Computed values

monoclinic hafnium oxide, vanadium replacing hafnium, charge 0, spin 1/2, about C1 symmetry, nucleus: Hf with 7 O at 2.03 to 2.26 Å, 3.19 Å from the atom with the most spin; PBEsol on HSE06 geometries (remark: hardly checked against measurements for such a metal; the isotropic part lacks core polarization); A_iso(¹⁷⁷Hf) 11.0 MHz; ¹⁷⁷Hf anisotropic hyperfine parameter b (A∥ = a + 2b) 0.49 MHz